At the r²SCAN level, cubic Pt3S2O2 (P4_232) (remark: doubtful: the cell and its end members may not have kept one structure) shows an energy of mixing from Pt3O4 and Pt3S4 in the Pm-3n structure of 237.4 meV/atom. At the GGA-PBEsol level, rhombohedral Pt3SO3 (R-3c) (remark: doubtful: the cell and its end members may not have kept one structure) shows an energy of mixing from Pt3O4 and Pt3S4 in the Pm-3n structure of 50.92 meV/atom.